Computed values

clean Pt(111) surface, one impact of a neutral 14.3 eV Xe atom, polar angle of incidence 45°, impact parameters of 0.89 Å and 1.11 Å with respect to two first-layer Pt atoms, surface temperature 0 K
functional: r2SCAN molecular dynamics
remark: not checked against measurements; one trajectory, not a mean
final translational energy E_f of scattered Xe: 6.41 eV
final-to-initial energy ratio of scattered Xe: 44.8 %
exit angle of the scattered Xe from the surface normal: 52 deg
angular deflection of the scattered xenon from its initial direction: 84 deg